First-principles data

amorphous InGaZnO4 (cooled at 270 K/ps), O atom (bonded to 1 In, 2 Ga and 1 Zn; 3.43 Å from the defect) at an O vacancy holding two H (charge 0; as two H on metals; the missing O was bonded to 3 Zn; nearest metals Zn at 1.6 Å, Zn at 2.1 Å, Zn at 2.3 Å, Zn at 3.1 Å and In at 3.7 Å) by HSE06 on r2SCAN geometries (remark: such values missed their lab check; a learned potential made the glass) -> C_Q(¹⁷O) -4.32 MHz
amorphous mixed oxide of indium, gallium and zinc in the atomic proportions 1:1:2, O atom (bonded to 1 In and 3 Zn; 2.64 Å from the defect) at an O vacancy holding two H (charge +2; as one H on metal and a hydroxyl; the missing O was bonded to 2 In and 2 Zn; nearest metals In at 2.0 Å, Zn at 2.5 Å, In at 2.8 Å, Zn at 3.1 Å and Zn at 3.5 Å) by LAK on r2SCAN geometries (remark: such values missed their lab check; a learned potential made the glass) -> C_Q(¹⁷O) 2.48 MHz
amorphous ternary oxide containing indium and gallium in a mole ratio of 1 to 1, O atom (bonded to 1 In and 3 Ga at 1.92 to 2.19 Å), pristine structure from quench run 1 by r2SCAN with semicore states (remark: such values missed their lab check; a learned potential made the glass; the sign means little, as η is near 1) -> C_Q(¹⁷O) -1.57 MHz
amorphous ternary oxide containing indium and gallium in a mole ratio of 3 to 1, O atom (bonded to 4 In at 2.14 to 2.24 Å), pristine structure from quench run 1 by r2SCAN with semicore states (remark: such values missed their lab check; a learned potential made the glass) -> C_Q(¹⁷O) 2.18 MHz